{"compound": "(101) face of alpha-cristobalite SiO2 carrying 4.9 hydroxyls per square nanometre as single silanols", "system": "surface O atom (bonded to H and Si, and to Cu of the adsorbate; 0.1 Å above the adsorbate-free surface's top heavy atom) beside the adsorbed product of the step O-Cu(hfac)* + HCOOH → O-Cu(O2CH)* + Hhfac (earlier: Cu(hfac)2 binds at O-H and loses hfac as Hhfac), coverage 0.61 per nm²", "method": "r²SCAN ΔSCF on r²SCAN+rVV10 geometries", "remark": "its lab check passed, but had no case like this; the product may have lower forms", "EB(O 1s) (adsorbate-free surface E_vac = 0, calibrated to one experimental line) [eV]": 539.59, "EB(O 1s) − EB(substrate O 1s) [eV]": 1.62, "initial-state contribution to the substrate-referenced oxygen 1s binding-energy shift [eV]": 1.37, "final-state relaxation term in BE(O 1s) − BE(substrate O 1s) [eV]": 0.25}
{"compound": "hydroxylated (-111) surface of monoclinic HfO2 with 2.3 terminal and 2.3 bridging OH groups per nm²", "system": "surface O atom (bonded to 3 Hf, and to Ta of the adsorbate; 1.3 Å below the adsorbate-free surface's top heavy atom) beside the adsorbed product of the step O-Ta(NtBu)(NEt2)2* + H2O → O-Ta(NtBu)(NEt2)(OH)* + HNEt2 (earlier: Ta(NtBu)(NEt2)3 binds at O-H and loses NEt2 as HNEt2), coverage 0.76 per nm²", "method": "PBEsol ΔSCF on r²SCAN+rVV10 geometries", "remark": "its lab check passed, but had no case like this; the product may have lower forms", "EB(O 1s) (adsorbate-free surface E_vac = 0, calibrated to one experimental line) [eV]": 535.60, "EB(O 1s) − EB(substrate O 1s) [eV]": 0.25}
{"compound": "bare α-Al2O3(0001)", "system": "surface O atom (bonded to 3 Al, and to Si of the adsorbate; 0.1 Å below the adsorbate-free surface's top heavy atom; one of 2 alike) beside the adsorbed product of the step SiH3* → SiH2* + H* (earlier: SiH3(NiPr2) dissociates at its bond to NiPr2), coverage 0.73 per nm²", "method": "HSE06 ΔSCF on r²SCAN+rVV10 geometries", "remark": "its lab check passed, but had no case like this; the product may have lower forms", "EB(O 1s) (adsorbate-free surface E_vac = 0, calibrated to one experimental line) [eV]": 536.15, "EB(O 1s) − EB(substrate O 1s) [eV]": 0.91}
{"compound": "clean anatase-TiO2(101) slab", "system": "O atom (bonded to N) of intact adsorbed N2O, coverage 0.86 per nm²", "method": "PBEsol ΔSCF on r²SCAN+rVV10 geometries", "remark": "less sure, as electrons probably drifted into a level that the hole pulls down", "EB(O 1s) (adsorbate-free surface E_vac = 0, calibrated to one experimental line) [eV]": 540.68, "EB(O 1s) − EB(substrate O 1s) [eV]": 5.01}